Computed values

compound & symmetry & case & functional & remark & result & experiment \\
\hline
InAlN2 & P3m1 & -1% biaxial strain in the (11-20) plane & HSE06 & - & calculated band gap 2.15 eV & Al0.5In0.5N (alloy, wurtzite, P63mc): optical gap = 2.56 eV (film, sputtered on sapphire, degenerate n-type 10^20-10^21 cm-3, Burstein-Moss shifted) \\
CsK3Cl4 & Cmmm, #65 & - & HSE06+BSE & - & binding energy of the lowest direct exciton 1.097 eV; energy of the lowest bright exciton 5.084 eV; refractive index at 589 nm with excitons 1.701 & - \\
AlGaTe5 & I-4, #82 & - & vdW-DF-C09 & - & formation energy -0.26 eV per atom & - \\
HfTi2Cu3 & P-3m1 & - & AM05 & doubtful: it includes the strain energy of another functional's geometry & formation energy -0.04 eV per atom & - \\
CaMg2Ag2 & I4/mmm, #139 & - & PBEsol & without LO-TO splitting & highest zone-center phonon frequency 278 cm⁻¹ & - \\
Y4Se3S3 & Pmc2_1, #26 & lattice fixed to that of La4Se3S3 & PBEsol & doubtful & static dielectric constant 32.6 & - \\
NBrCl & P-1 & +1.6% biaxial strain in the (100) plane & rVV10 & - & energy relative to the unstrained cell 0.627 meV/atom; mean in-plane stress, positive in tension 0.229 GPa & - \\
KRb2TlCl6 & R-3, #148 & - & PBEsol & - & static dielectric constant 7.1 & - \\
Sn2GeSi2 & R-3m, #166 & - & LDA & without LO-TO splitting & highest zone-center phonon frequency 404 cm⁻¹ & - \\
Ca2OS & R-3m & - & LDA & - & hole mass (harmonic mean over directions) 0.592 m_e; shear modulus (Hill average) 56.36 GPa; Young's modulus (Hill average) 139.3 GPa; elastic constant C11 153.1 GPa; elastic constant C12 58.09 GPa & - \\
BaSb2Al2O7 & R32, #155 & uniaxially strained by +2.4% along [11-20] & PET-OMat-S (machine-learned potential) & - & volume 18.1 Å³ per atom & - \\
AgYS2 & I4_1/amd, #141 & - & OFR2 & - & volume 21.2 Å³ per atom & - \\